optB88-vdW//rev-vdW-DF2 predicts that N2H4(ads) → NH2NH(ads) + H(ads) on Mo(110) at a (CH3)3CN precoverage of 1.7 nm⁻² (1.75 nm² cell) (remark: the same calculation in rev-vdW-DF2 missed its lab check on clean surfaces' barriers; any barrier to entering the layer is left out) has a transition-state level on the energy profile, with the gas-phase reactant as zero of -1.06 eV. r2SCAN+rVV10//rev-vdW-DF2 gives the reaction NH3* → NH2* + H* on Ru(0001) precovered with 1.3 dmpd per nm² (1.59 nm² cell, dmpd: 2,4-dimethylpentadienyl) (remark: the same calculation in rev-vdW-DF2 missed its lab check on clean surfaces' barriers; any barrier to entering the layer is left out) a transition-state level on the energy profile, with the gas-phase reactant as zero of 0.15 eV. r2SCAN+rVV10//rev-vdW-DF2 predicts that the reaction (CH3)2NNH2* → N(CH3)2* + NH2* on Rh(111) precovered with 6.0 N per nm² (1.01 nm² cell) (remark: the same calculation in rev-vdW-DF2 missed its lab check on clean surfaces' barriers; the layer has a lower arrangement that the search missed; the layer rearranges into a higher form than its reference, and a lower one may exist; any barrier to entering the layer is left out; the slab's lower magnetic state isn't used) has a transition-state level on the energy profile, with the gas-phase reactant as zero of -1.23 eV. r2SCAN+rVV10//rev-vdW-DF2 predicts that Cl loss from MoCl5* to give MoCl4* and Cl* on the Si-terminated (112) facet of tetragonal-phase MoSi2 already carrying 7.3 H adatoms per nm² (1.24 nm² cell) (remark: the same calculation in rev-vdW-DF2 missed its lab check on clean surfaces' barriers; the surface itself rearranges; the layer rearranges into a higher form than its reference, and a lower one may exist) has a transition-state level on the energy profile, with the gas-phase reactant as zero of -2.17 eV. rev-vdW-DF2 predicts that the reaction Al(CH3CH(CH2)CH3)3* → Al(CH3CH(CH2)CH3)2* + CH3CH(CH2)CH3* on Al-terminated θ-CuAl2(001) precovered with 1.1 acac per nm² (1.83 nm² cell, acac: acetylacetonate) (remark: this method missed its lab check on clean surfaces' barriers; the barrier may be too high, as the path starts above the reactants' lowest state; the layer rearranges into a higher form than its reference, and a lower one may exist) has a transition-state level on the energy profile, with the gas-phase reactant as zero of -1.05 eV. RPBE//rev-vdW-DF2 gives Ir(211): cyclo[CH2CH2CH2CH2CH2CH2]* → cyclo[CH2CH2CH2CH2CH2CH]* + H* a transition-state level on the energy profile, with the gas-phase reactant as zero of 0.64 eV. RPBE//rev-vdW-DF2 gives SiF3I_ads → SiF3_ads + I_ads on silicon-terminated TiSi2(111) with the C54 structure a transition-state level on the energy profile, with the gas-phase reactant as zero of 0.63 eV. RPBE//rev-vdW-DF2 gives Me-amd transfer from adsorbed Al(CH3CH(CH2)CH3)2(Me-amd) to the Al/Co-terminated CoAl(110) surface (leaving adsorbed Al(CH3CH(CH2)CH3)2) (Me-amd: N,N'-dimethylacetamidinate) a transition-state level on the energy profile, with the gas-phase reactant as zero of 0.71 eV. optB88-vdW//rev-vdW-DF2 predicts that the reaction Si2H6* → 2 SiH3* on Cu(111) (remark: the same calculation in rev-vdW-DF2 missed its lab check; it probably has a faster way to split) has a transition-state level on the energy profile, with the gas-phase reactant as zero of -0.77 eV. RPBE//rev-vdW-DF2 gives the fragmentation of adsorbed SiCl3CH2CHCH2 into CH2CHCH2 and SiCl3 adspecies on Si-terminated CoSi2(111) a transition-state level on the energy profile, with the gas-phase reactant as zero of 2.17 eV.